crystal, system, method, remark, two-surface average ionization energy (IE) [eV], mean electron affinity of the two faces [eV], calculated bandgap (counting any surface states) [eV]
T-phase (P42/nmc) ZrO2 (110) film with 2 layers of metal ions and vacuum on both sides, "Miller indices refer to a 3.6 × 3.6 × 5.2 Å cell, 2 O per 26 Å² cell on each surface replaced by 2 F each", r²SCAN+rVV10, "not checked against measurements; the film left that phase as it relaxed, and what it became depends on the search; the k-mesh can miss a band edge", 7.92, 3.27, 4.65